Compound & Space group & System & Method & Surface formation energy [J m-2] \\
\hline
TiZn & P4/mmm & (101) surface, 9.0 Å film & DFT-PBEsol & 1.98 \\